Calculated properties

When NiFe$_5$ (space group P-3m1) is calculated with r2SCAN meta-GGA, the crystal density is 8.08 g/cm3, the decomposition energy (negative if stable) is 8 meV per atom, the cohesive energy is 4.70 eV atom⁻¹ and the N(E$_F$) is 0.41 per eV per atom.
We ran r2SCAN+rVV10 on RbNa₂ScCl₆ (space group C2) and found that its crystal density is 2.15 g/cm3, its decomposition energy (negative if stable) is 27 meV per atom and its cohesive energy is 3.85 eV atom⁻¹.
When VO2 (P21/c) is measured, the density is 4.68 g/cm³. When VO$_2$ (space group C2) is calculated with r2SCAN+U, the crystal density is 4.02 g/cm3 and the decomposition energy (negative if stable) is 9 meV per atom.
We ran r2SCAN+rVV10 on Sn$_2$BeMgP$_4$ (space group I-4) and found that its crystal density is 3.70 g/cm3, its decomposition energy (negative if stable) is 27 meV per atom and its cohesive energy is 3.68 eV atom⁻¹.
We ran r2SCAN meta-GGA on Pd6AlSe2 (space group I-4m2) and found that its crystal density is 8.75 g/cm3, its decomposition energy (negative if stable) is 44 meV per atom, its cohesive energy is 4.12 eV atom⁻¹ and its N(E$_F$) is 0.43 per eV per atom.
When Ti$_3$HgN$_2$ (space group P6$_3$/mmc) is calculated with r2SCAN meta-GGA, the crystal density is 8.17 g/cm3, the decomposition energy (negative if stable) is 17 meV per atom, the cohesive energy is 5.42 eV atom⁻¹ and the N(E$_F$) is 0.26 per eV per atom.
When Ti3Mo2Si3 (space group Amm2) (no spin) is calculated with r2SCAN meta-GGA, the crystal density is 5.91 g/cm3, the cohesive energy is 5.54 eV atom⁻¹ and the N(E$_F$) is 0.725 per eV per atom.
When ZnAlSbTe (space group Pmn21) is calculated with r2SCAN meta-GGA, the crystal density is 4.89 g/cm3, the decomposition energy (negative if stable) is 9 meV per atom and the cohesive energy is 2.88 eV atom⁻¹.
When hexagonal GaInO$_3$ is calculated with r2SCAN+rVV10, the crystal density is 6.74 g/cm3, the decomposition energy (negative if stable) is -5 meV per atom and the cohesive energy is 4.85 eV atom⁻¹.
When Cr2BaO4 (orthorhombic) is measured, the density is 4.9 g/cm³. When Cr$_2$BaO$_4$ (space group Pmmn) is calculated with r2SCAN meta-GGA, the crystal density is 5.40 g/cm3, the decomposition energy (negative if stable) is -61 meV per atom and the cohesive energy is 5.53 eV atom⁻¹.
We ran r2SCAN+rVV10 on 1T-VSe2 (space group P-3m1) and found that its crystal density is 5.63 g/cm3, its decomposition energy (negative if stable) is 11 meV per atom, its cohesive energy is 4.29 eV atom⁻¹ and its N(E$_F$) is 0.45 per eV per atom.
We ran r2SCAN+rVV10 on Nb$_3$SeS$_3$ (space group P6$_3$/m) and found that its crystal density is 5.30 g/cm3, its decomposition energy (negative if stable) is 43 meV per atom, its cohesive energy is 5.78 eV atom⁻¹ and its N(E$_F$) is 0.43 per eV per atom.
When Pd$_3$Cs$_2$Se$_4$ (space group Fmmm) is calculated with r2SCAN+rVV10, the crystal density is 5.89 g/cm3, the decomposition energy (negative if stable) is -77 meV per atom and the cohesive energy is 3.71 eV atom⁻¹.
We ran r2SCAN meta-GGA on Nb$_3$TiS$_6$ (space group P6$_3$22) and found that its crystal density is 4.73 g/cm3, its decomposition energy (negative if stable) is -38 meV per atom, its cohesive energy is 5.64 eV atom⁻¹ and its N(E$_F$) is 0.04 per eV per atom.
We ran r2SCAN meta-GGA on Fe4Ga (space group I4/m) and found that its crystal density is 7.98 g/cm3, its decomposition energy (negative if stable) is 69 meV per atom, its cohesive energy is 4.34 eV atom⁻¹ and its N(E$_F$) is 0.62 per eV per atom.
We ran r2SCAN meta-GGA on RhZr$_2$Y$_2$ (space group I4/mmm) and found that its crystal density is 6.27 g/cm3, its decomposition energy (negative if stable) is 198 meV per atom, its cohesive energy is 5.22 eV atom⁻¹ and its N(E$_F$) is 1.22 per eV per atom.
When YSiB (space group P-6m2) is calculated with r2SCAN meta-GGA, the crystal density is 4.69 g/cm3, the decomposition energy (negative if stable) is 27 meV per atom, the cohesive energy is 5.71 eV atom⁻¹ and the N(E$_F$) is 0.16 per eV per atom.
Experimentally, GaCr2C (P63/mmc) has a density of 6.81 g/cm³ (theoretical density from lattice parameters). When GaCr$_2$C (space group P6$_3$/mmc) is calculated with r2SCAN meta-GGA, the crystal density is 6.50 g/cm3, the decomposition energy (negative if stable) is -36 meV per atom, the cohesive energy is 4.46 eV atom⁻¹ and the N(E$_F$) is 0.37 per eV per atom.
We ran r2SCAN meta-GGA on AlZnGd (space group P6$_3$/mmc) and found that its crystal density is 6.58 g/cm3, its decomposition energy (negative if stable) is 15 meV per atom, its cohesive energy is 3.50 eV atom⁻¹ and its N(E$_F$) is 0.44 per eV per atom.
When ThAsS (space group P4/nmm) is calculated with rev-vdW-DF2, the crystal density is 8.42 g/cm3, the decomposition energy (negative if stable) is 0 meV per atom and the N(E$_F$) is 0.34 per eV per atom.
When BiSr$_4$AsO (space group I4mm) is calculated with r2SCAN meta-GGA, the crystal density is 5.16 g/cm3, the decomposition energy (negative if stable) is -3 meV per atom and the cohesive energy is 3.95 eV atom⁻¹.
When Ni$_4$MgY (space group F-43m) is calculated with DFT (PBEsol), the crystal density is 7.02 g/cm3 and the N(E$_F$) is 0.78 per eV per atom.
We ran r2SCAN+rVV10 on ordered Hg$_{0.8}$Zn$_{0.2}$Se (space group R3m) and found that its crystal density is 7.59 g/cm3, its decomposition energy (negative if stable) is 40 meV per atom and its cohesive energy is 2.14 eV atom⁻¹.
When CuSmLaBaO$_5$ (space group Cmmm) is calculated with r2SCAN+rVV10, the crystal density is 7.25 g/cm3 and the decomposition energy (negative if stable) is 3 meV per atom.
When Zr$_6$C$_5$ (space group C2/m) is calculated with r2SCAN meta-GGA, the crystal density is 6.39 g/cm3, the decomposition energy (negative if stable) is -15 meV per atom, the cohesive energy is 7.54 eV atom⁻¹ and the N(E$_F$) is 0.23 per eV per atom.
When Ruddlesden-Popper MnSr$_2$O$_4$ is calculated with r2SCAN+U, the crystal density is 5.45 g/cm3 and the decomposition energy (negative if stable) is -6 meV per atom.
When Fe$_2$CrMgB$_4$ (space group Pmmm) is calculated with DFT (PBEsol), the crystal density is 5.40 g/cm3, the decomposition energy (negative if stable) is 33 meV per atom and the N(E$_F$) is 0.39 per eV per atom.
When Ti$_2$PbO$_6$ (space group Pbcn) is calculated with r2SCAN meta-GGA, the crystal density is 6.54 g/cm3, the decomposition energy (negative if stable) is 13 meV per atom and the cohesive energy is 5.77 eV atom⁻¹.
When Zn$_3$Au$_3$Ag$_2$ (space group Immm) is calculated with r2SCAN meta-GGA, the crystal density is 12.98 g/cm3, the decomposition energy (negative if stable) is 29 meV per atom, the cohesive energy is 2.71 eV atom⁻¹ and the N(E$_F$) is 0.27 per eV per atom.
We ran r2SCAN meta-GGA on Bi$_2$GaBa (space group C2/m) and found that its crystal density is 7.36 g/cm3, its cohesive energy is 2.89 eV atom⁻¹ and its N(E$_F$) is 0.473 per eV per atom.
Measurements on AlCuTe2 (I-42d) find a density of 5.5 g/cm³ (chalcopyrite). We ran r2SCAN+rVV10 on AlCuTe$_2$ (space group I-42d) and found that its crystal density is 5.31 g/cm3, its decomposition energy (negative if stable) is -32 meV per atom and its cohesive energy is 3.62 eV atom⁻¹.
As measured, Zn2SiO4 (willemite, R-3) has a density of 4 g/cm³ (specific gravity of mineral). When Zn2SiO4-III (space group Pnma) is calculated with r2SCAN meta-GGA, the crystal density is 4.27 g/cm3, the decomposition energy (negative if stable) is 14 meV per atom and the cohesive energy is 4.96 eV atom⁻¹.